* Hf4CN [R-3m], (10-11) surface: DFT (r2SCAN) surface energy per unit area 2.37 J/m²
* GaSnSbO6 [P42nm]: DFT (LDA) E_form -1.95 eV per atom
* MoRe2B [Cmcm]: DFT (r2SCAN) compression modulus 361 GPa
* Ni6Mo2Sb2O17 [R32]: r2SCAN+U+rVV10 volumetric mass density 5.57 g/cc, E_hull (compound itself excluded from the hull) 58 meV/atom
* NaTaN2 [R3]: hybrid DFT (HSE06) calculated direct band gap 3.36 eV
* Mn4Ni5Al3 [P3m1]: DFT (r2SCAN) compression modulus 142 GPa
* LiAlSi2C3 [Cmc21]: DFT (r2SCAN) E_form -0.15 eV per atom
* Zn2P2O7 [C2/c], carriers: electrons: HSE06 with spin-orbit coupling where it matters, at 300 K m*_DOS,e (HSE06) 0.45 m_e